revTPSS run on InAlN2 (#156), substitutional Ge on the Al site (site 1 of 3), sublattice concentration 1/9 finished: computed gap between filled and empty levels = 0.000 eV
PBE+D3 run on Ga4Se3S (P3m1), neutral H interstitial, under +2% of biaxial strain in the (0001) plane, 32-atom cell finished: computed gap between filled and empty levels = 0.000 eV
GGA-PBE run on Sn2GeSi5 (#8) finished: computed gap between filled and empty levels = 0.075 eV
WC run on NbP2 (niobium diphosphide) (#12) finished: computed gap between filled and empty levels = 0.000 eV
GGA-PBE run on ZrSiS (P4/nmm), Se substituting for S, 1 in 8 finished: computed gap between filled and empty levels = 0.000 eV
revPBE run on Sb4Se3Te3 (#2) finished: computed gap between filled and empty levels = 0.082 eV
GGA-PBE run on Al3AsSb2 (#156), substitutional Si on the Sb site (site 4 of 4), with 25% silicon finished: computed gap between filled and empty levels = 0.000 eV
RPBE run on Al2AsSb (#1), neutral Sb antisite on the Al site (site 2 of 6), supercell size: 24 atoms finished: computed gap between filled and empty levels = 0.000 eV
HSE06 hybrid DFT run on GeSi3 (#156), neutral Ge vacancy (site 3 of 4), supercell size: 48 atoms (remark: doubtful: the moment doesn't fit the electron count, so bands are partly filled on this k-mesh) finished: computed gap between filled and empty levels = 0.000 eV, net spin moment of the cell = 0.506 μB, largest spin moment on one atom = 0.083 μB
PBE+U run on HfZrTi2O8 (#8), substitutional vanadium on the Ti site (site 1 of 2), sublattice concentration 1/6 finished: computed gap between filled and empty levels = 2.056 eV
r²SCAN0 run on Cs2LiInCl4 (#99), substitutional Te on the Cl site (next to 1 Li), sublattice concentration 1/16 finished: computed gap between filled and empty levels = 2.292 eV, net spin moment of the cell = 1 μB, largest spin moment on one atom = 0.491 μB
HSE03 run on Sc2ZnSnO6 (#146), substitutional N on the O site (site 2 of 2), with 16.7% nitrogen finished: computed gap between filled and empty levels = 1.893 eV, net spin moment of the cell = 1 μB, largest spin moment on one atom = 0.560 μB
GGA-PBEsol run on 3R-silver chromite, substitutional Pb on the Ag site, sublattice concentration 1/7 (remark: not the ground state; doubtful: the moment doesn't fit the electron count, so bands are partly filled on this k-mesh) finished: computed gap between filled and empty levels = 0.000 eV
GGA-PBE run on CdHgTe2 (R3m), Cl substituting for Te (next to 3 Cd and 1 Hg), 1 in 14 finished: computed gap between filled and empty levels = 0.000 eV
r2SCAN meta-GGA run on wurtzite-derived beta-copper gallium oxide, neutral Ga vacancy, supercell size: 32 atoms finished: computed gap between filled and empty levels = 0.080 eV
r2SCAN meta-GGA run on W3MoS2Se6 (P3m1), Cl substituting for S (next to 3 Mo), 1 in 6 finished: computed gap between filled and empty levels = 0.000 eV
GGA-PBE run on CGeSi14 (#115), neutral Si vacancy (site 3 of 4), supercell size: 32 atoms finished: computed gap between filled and empty levels = 0.000 eV
vdW-DF-cx run on Mo2Se3Te (#156), neutral Mo vacancy (next to 3 Se and 3 Te), supercell size: 24 atoms (remark: doubtful: the moment doesn't fit the electron count, so bands are partly filled on this k-mesh) finished: computed gap between filled and empty levels = 0.000 eV
DFT-LDA run on TaNb3Sb4 (Pmm2) finished: computed gap between filled and empty levels = 0.000 eV
GGA-PBEsol run on In2Ga3As5 (R3m), Si substituting for As (site 3 of 5), 6.67% Si finished: computed gap between filled and empty levels = 0.000 eV
rev-vdW-DF2 run on W3MoTe8 (#25), neutral W vacancy (site 1 of 3), supercell size: 24 atoms finished: computed gap between filled and empty levels = 0.000 eV
GGA-PBEsol run on PbAlS2F (#123), neutral Pb antisite on the S site, supercell size: 30 atoms (remark: doubtful: the moment doesn't fit the electron count, so bands are partly filled on this k-mesh) finished: computed gap between filled and empty levels = 0.000 eV
HSE06 hybrid DFT run on GeSi2N4 (#74), neutral Ge vacancy, supercell size: 56 atoms (remark: doubtful) finished: computed gap between filled and empty levels = 0.838 eV
PBE+D3(BJ) run on Al2NP (#160), substitutional S on the P site, with 14.3% sulfur finished: computed gap between filled and empty levels = 0.000 eV
GGA-PBE run on HfZr2Se6 (#164), neutral Hf vacancy, supercell size: 36 atoms (remark: doubtful: the moment doesn't fit the electron count, so bands are partly filled on this k-mesh) finished: computed gap between filled and empty levels = 0.000 eV
r2SCAN meta-GGA run on Si6Ge3CSn2 (#1), neutral C antisite on the Si site (site 5 of 6), supercell size: 36 atoms finished: computed gap between filled and empty levels = 0.000 eV
AM05 run on Si (silicon), N substitutional, sublattice concentration 1/54 finished: computed gap between filled and empty levels = 0.000 eV
GGA-PBE run on BiSb (bismuth antimonide) (#11) finished: computed gap between filled and empty levels = 0.000 eV
rev-vdW-DF2 run on HfPt3Se4Te4 (#143), substitutional I on the Te site (next to 3 Pt), sublattice concentration 1/12 finished: computed gap between filled and empty levels = 0.000 eV
DFT-LDA run on WMoSe2Te2 (#187), substitutional Sb on the Te site, with 25% antimony finished: computed gap between filled and empty levels = 0.000 eV
GGA-PBE run on In5P3As2 (#8) finished: computed gap between filled and empty levels = 0.170 eV
HSE06 hybrid DFT run on cubic rubidium hexaiodoplatinate, neutral I self-interstitial, supercell size: 36 atoms (remark: doubtful: the step to a band edge, which was taken from another method's bands, may not hold here) finished: computed gap between filled and empty levels = 0.000 eV